Computed values

1. B1 lanthanum monoselenide: HSEsol density of states within about 0.4 eV of the Fermi energy 0.402 states/eV per atom
2. ordered MgS0.8Se0.2 in R3m, #160: PBEsol lowest q = 0 optical phonon frequency ν_opt (minus sign if imaginary) 40.79 cm^-1
3. Ti5Ru in Cmmm, #65, +1% uniaxial strain along [100]: CHGNet 0.3.0 (machine-learned potential) (remark: doubtful: it relaxed to a cell whose proportions differ from the given one's by over 8%) volume 16.5 Å3/atom
4. WMn2Pt in P4/mmm, +0.8% uniaxial strain along [110]: PBEsol ⟨ε⊥⟩ -0.212 %